C3La4Se3Y2 in No. 12 was studied in WC (remark: doubtful: it includes the strain energy of another functional's geometry), where its Y2CSe–La2CSe mixing energy (R-3m endmembers as reference) equals 26.35 meV atom⁻¹. Within PET-OMat-S (machine-learned potential), C3La5Se3Y in No. 8 (remark: doubtful: the cell and its end members may not have kept one structure) is found to have an Y2CSe–La2CSe mixing energy (R-3m endmembers as reference) of 11.62 meV atom⁻¹.